Calculated properties

Within DFT-PBEsol, aluminum self-interstitial diffusion along a symmetrical Σ5 (310)/[001] tilt boundary in CsCl-structured NiAl (remark: not checked against measurements) is found to have a migration barrier (along [001]) of 1.14 eV.

Within DFT-HSE06, a substitutional vanadium impurity at the titanium site in anatase (TiO2) (lowest-energy configuration for each charge state) (remark: not checked against measurements) is found to have a lowest principal value of the elastic dipole (positive if it expands the crystal) (charge +1, Fermi level at the valence band top) of -3.4 eV, a middle principal value of the elastic dipole (positive if it expands the crystal) (charge +1, Fermi level at the valence band top) of -2.9 eV and a highest principal value of the elastic dipole (positive if it expands the crystal) (charge +1, Fermi level at the valence band top) of -1.1 eV.

Within a collision-limit estimate on ωB97M-V//PBE0-D3(BJ), the gas-phase reaction Cu(nacnac)(PMe3) → Cu(nacnac) + PMe3 (nacnac: N,N'-dimethyl-2,4-pentanediiminato) (remark: not checked against measurements) is found to have a log10 of an upper bound on the high-pressure rate constant in s⁻¹ (200 °C) of 3.3, a log10 of an upper bound on the high-pressure rate constant in s⁻¹ (300 °C) of 6.0 and a log10 of an upper bound on the high-pressure rate constant in s⁻¹ (400 °C) of 7.8.

Within rev-vdW-DF2//PBE0-D3(BJ), the gas-phase reaction Al(N(CH3)2)2(dmap) → Al(CH3NCH2CH(CH3)O)(N(CH3)2)2 + CH3 (dmap: 1-dimethylamino-2-propoxide) (remark: not checked against measurements) is found to have a reaction enthalpy at 298 K of 266.1 kJ/mol.

An In atom (neighbours O at 2.13, 2.18, 2.24, 2.27 and 2.27 Å; H at 1.84 Å; nearest metal Zn at 2.85 Å; 1.84 Å from the defect) at interstitial H (charge -1; as H on metal; nearest metals In at 1.8 Å, Zn at 2.2 Å, Zn at 2.5 Å, Zn at 3.2 Å and In at 3.3 Å) in In-Ga-Zn oxide (amorphous, 5:1:6 metal atomic ratio) was studied in HSE06 on r²SCAN geometries (remark: such values missed their lab check, which had only other elements; a learned potential made the glass; usually not the lowest form at this charge), where its quadrupole coupling C_Q of ¹¹⁵In equals -261 MHz and its field-gradient asymmetry η equals 0.49.

An In atom (neighbours O at 2.05, 2.10, 2.17, 2.19 and 2.21 Å; nearest metal Ga at 2.97 Å; 2.49 Å from the defect) at an O vacancy (charge +1; the missing O was bonded to 3 In and 1 Zn; nearest metals In at 1.8 Å, Zn at 1.9 Å, In at 2.5 Å, In at 2.6 Å and Ga at 3.5 Å) in amorphous InGaZnO4 was studied in DFT-r2SCAN (remark: a learned potential made the glass; this form is never the stable one in HSE06), where its net s spin on the atom (in its PAW sphere) equals -0.001 electrons, its net p spin on the atom (in its PAW sphere) equals -0.001 electrons and its net d spin on the atom (in its PAW sphere) equals 0.001 electrons.

A Zn atom (neighbours O at 1.96, 1.99 and 2.02 Å; H at 1.70 Å; nearest metal Zn at 2.80 Å; 1.7 Å from the defect) at interstitial H (charge -1; as H on metal; nearest metals Zn at 1.7 Å, Zn at 1.8 Å, Zn at 2.6 Å, Zn at 3.3 Å and Zn at 3.3 Å) in amorphous Ga-Zn-O with Ga:Zn = 1:5 was studied in LAK ΔSCF on r²SCAN geometries (remark: not checked against measurements; a learned potential made the glass; usually not the lowest form at this charge; without the cell's charged background, about 0.2 eV higher per unit of positive charge), where its core-level Zn 2p binding-energy shift (relative to its element's mean in the defect-free film) equals 0.14 eV.

The reaction O-H* + AlMe2Cl → O-AlMeCl* + CH4 (first ligand exchange) on m-ZrO2(001) surface hydroxylated with 7.5 bridge-bonded OH per nm² (1.07 nm² surface cell) was studied in r²SCAN+rVV10, where its Bader charge of the reacting H atom at the transition state equals 0.39 e, its Bader charge of the reacting Al atom at the transition state equals 2.46 e and its Bader charge of the reacting C atom at the transition state equals -0.60 e.

The V(Ga)–Al(Ga) center in wurtzite GaN (space group P63mc) (charge state -3) was studied in DFT-r2SCAN (remark: such values missed their lab check), where its initial-state N 1s binding-energy shift from the perfect crystal (one atom 1.2 Å from the defect's centre) equals -2.93 eV, its initial-state N 1s binding-energy shift from the perfect crystal (mean over 2 atoms 2.5 Å from the defect's centre) equals -1.23 eV, its initial-state N 1s binding-energy shift from the perfect crystal (mean over 2 atoms 2.7 Å from the defect's centre) equals -2.55 eV, its initial-state N 1s binding-energy shift from the perfect crystal (one atom 3.4 Å from the defect's centre) equals -1.20 eV and its initial-state N 1s binding-energy shift from the perfect crystal (one atom 3.5 Å from the defect's centre) equals -2.53 eV.

Within r²SCAN+rVV10//rev-vdW-DF2, the reaction TaCp(CO)* → Ta(CO)* + (Cp)* on Al-terminated Al3Ta(110) (remark: this method puts whole depositions too far uphill) is found to have a reaction energy (each species adsorbed separately) of 2.29 eV.

MoO2Cl2 adsorbed on a full inhibitor layer of pivalic acid (bound by tBuCOOH → C5H9O2* + ½ H2; 3.9 per nm²), less one molecule per cell, on bare TiN(100) (1.78 nm² cell, gas at 10 Pa) was studied in transition-state theory on rev-vdW-DF2//r²SCAN+rVV10 (remark: not checked against measurements; it binds more strongly between the inhibitors; the adsorbed precursor is ionized, so this holds only at about one per cell; with estimated vibrations), where its log10 of the equilibrium fractional coverage by the intact molecule, ignoring reactions (400 °C) equals -8.9.

An O atom (bonded to 3 In and 1 Zn; 3.52 Å from the defect) at an O vacancy (charge +2; the missing O was bonded to 2 In and 2 Zn; nearest metals In at 2.0 Å, Zn at 2.4 Å, In at 2.5 Å, Zn at 3.2 Å and Zn at 3.3 Å) in In-Ga-Zn oxide (amorphous, 1:1:2 metal atomic ratio) was studied in DFT-r2SCAN (remark: such values missed their lab check; a learned potential made the glass; includes a lasting rearrangement of the glass), where its quadrupole coupling C_Q of ¹⁷O equals -2.43 MHz and its field-gradient asymmetry η equals 0.39.